Calculated properties

Calculations on PbSn3SeS3 (space group Cm, #8) with HSE06 (remark: doubtful: it includes the strain energy of another functional's geometry) yield a mixing enthalpy with respect to Pm PbSn3S4 and Pm PbSn3Se4 of 2.988 meV per atom.
With PET-OMat-S (machine-learned potential), we obtain for the Ti_Ni defect in L12 MnNi3 (1 out of 24) a substitution energy E_sub of -0.49 eV.
With r2SCAN+SOC, we obtain for the Y3RhAl3Sn2(10-10) surface (space group P-62m, #189) (film 12.4 angstroms in thickness) an electronic DOS in a window of about ±0.2 eV centered on the Fermi energy of 0.428 states/eV per atom.
With PBEsol, we obtain for the (110) surface of HfV2O6 (space group C2/m) (6.5 Å film) a total magnetic moment per atom of 0.22 μB/atom.
With rVV10, we obtain for the (100) surface of Pt2GeSn (space group Pmmn) (7.9 Å film) (remark: doubtful: it includes the strain energy of another functional's geometry) a γ_surf of 1.11 J/m^2.
Calculations on Y2Sc4InGaC2 (space group I4/mmm, #139) with HSE06 yield a calculated bandgap of 0.00 eV.
With PBEsol, we obtain for the Te_P defect in rocksalt PuP (1 out of 16) (remark: doubtful) a substitution energy E_sub of 0.62 eV.
Calculations on the (001) surface of Ba4In2O (space group I41/amd) (15.2 Å film) with r2SCAN yield a WF of 2.54 eV.
Calculations on the (100) surface of alpha-YSF (space group P4/nmm) (3.7 Å film) with PBEsol yield an IP of 6.47 eV.
With vdW-DF2, we obtain for Bi substituting for Sc (site 2 of 2) in Sc6SiSe3S2 (space group C2/m) (1 in 18) an electronic DOS in a window of about ±0.4 eV centered on the Fermi energy of 0.496 states/eV per atom.
Calculations on the Nb_Ti defect in Ti2W (space group P-3m1, #164) (1 out of 36) with TM yield an electronic DOS in a window of about ±0.4 eV centered on the Fermi energy of 1.384 states/eV per atom.
With r2SCAN, we obtain for HfTa2Si2 (space group P4/mbm, #127) a volume of 16.2 Å³/atom.